According to r2SCAN, melt-quenched amorphous Si0.52La0.4Zr0.08OxNy (N/(N+O) = 0.12) (remark: a learned potential made the glass) has a static dielectric constant of 14.1.
At the r2SCAN level, melt-quenched amorphous Si0.93B0.07OxNy (N/(N+O) = 0.54) (remark: a learned potential made the glass) shows a static dielectric constant of 6.05.
At the r2SCAN level, melt-quenched amorphous Ge6Se94 (remark: a learned potential made the glass) shows a static dielectric constant of 7.76.
At the r2SCAN level, amorphous H48C26Si16O10 at 2.254 g/cm³ (remark: a learned potential made the glass) shows a static dielectric constant of 5.29.
According to r2SCAN, melt-quenched amorphous As22Ge43Sb5Se30 (remark: a learned potential made the glass) has a static dielectric constant of 18.0.
At the r2SCAN level, melt-quenched amorphous Si0.84B0.16O1.92 (remark: a learned potential made the glass) shows a static dielectric constant of 3.64.
According to r2SCAN, glassy lead barium bismuth oxide (Ba/(Pb+Ba+Bi) = 0.4, Bi/(Pb+Ba+Bi) = 0.1) (remark: a learned potential made the glass) has a static dielectric constant of 15.6.
At the r2SCAN level, melt-quenched amorphous Si0.69La0.18Zr0.13OxNy (N/(N+O) = 0.58) (remark: a learned potential made the glass) shows a static dielectric constant of 13.1.
According to r2SCAN, melt-quenched amorphous As40S48Se12 (remark: a learned potential made the glass) has a static dielectric constant of 9.54.
According to r2SCAN, melt-quenched amorphous Si0.61K0.3Al0.09O1.505 (remark: a learned potential made the glass) has a static dielectric constant of 5.51.
According to r2SCAN, melt-quenched amorphous Hf0.6Ti0.4O2 (remark: a learned potential made the glass) has a static dielectric constant of 20.8.
According to r2SCAN, melt-quenched amorphous Ge40Se24Te36 (remark: a learned potential made the glass) has a static dielectric constant of 23.1.
According to r2SCAN, melt-quenched amorphous Ti0.62La0.3Ge0.08O1.85 (remark: a learned potential made the glass) has a static dielectric constant of 23.5.
At the r2SCAN level, amorphous Al72Si18Ca10 oxide (remark: a learned potential made the glass) shows a static dielectric constant of 8.07.
According to r2SCAN, melt-quenched amorphous Ti0.88Nb0.12O2.06 (remark: a learned potential made the glass) has a static dielectric constant of 32.4.
According to r2SCAN, amorphous Zn60Si20W20 oxide (remark: a learned potential made the glass) has a static dielectric constant of 10.9.